DFT-PBEsol run on SiGe5C6 (space group P31m) finished: largest normal-mode wavenumber at the simulation cell's Brillouin-zone center = 785.9 cm-1, energy relative to the composition-weighted average of SiC and GeC in their P63mc forms = 1.437 meV/atom, hole eff. mass (directional harmonic avg.) = 0.505 mₑ, shear modulus (VRH average) = 158.9 GPa, VRH Young's modulus = 373.8 GPa, ν (Hill average) = 0.176
DFT-PBEsol run on Ti2CO (space group R-3m, No. 166), neutral carbon interstitial (C_i), supercell of 28 atoms finished: near-Fermi-level density of states (DOS, window half-width ≈ 0.4 eV) = 0.383 states/eV per atom
DFT-PBEsol run on zirconium mononitride (ZrN) (space group P63/mmc, No. 194), (10-10)-oriented surface, film 8.2 angstroms in thickness finished: work function φ = 4.01 eV [measured: ZrN (Fm-3m): work function = 3.9 eV]
RPBE run on wolfram (W), substitutional zinc impurity (Zn_W), substituted fraction x = 1/32 (remark: doubtful: it includes the strain energy of another functional's geometry) finished: ΔE_sub = 1.15 eV